{"compound": "Y6AuSe5", "space_group": "C2/m", "system": "(010) facet, t_film = 12.1 Å", "method": "vdW-DF-C09", "density of electronic states g(E) within roughly 0.2 eV on either side of the Fermi level [states/eV per atom]": 0.429}
{"compound": "Mg4GaSn", "system": "film, in (101) orientation,, slab thickness ca. 11 Å, Miller indices {111} in the underlying cubic lattice, Cd substitution at the outermost Mg positions", "method": "PBEsol", "avg. NN distance r_NN [Å]": 2.759, "thickness d from the bottommost to the topmost atom [Å]": 8.682, "shortest interatomic distance between a substituted site and the remainder of the film [Å]": 2.664}
{"compound": "In2S2Se", "space_group": "C2/c", "system": "(001) surface, 11.9 Å film", "method": "TM", "E_vac − E_CBM [eV]": 5.0}
{"compound": "FeGe3", "space_group": "P-1", "system": "neutral germanium monovacancy (site 3 of 3), 32 atoms per supercell", "method": "r2SCAN", "average nearest-neighbor outward relaxation at the defect site [Å]": 0.139, "maximum host-atom displacement Δr_max [Å]": 0.269}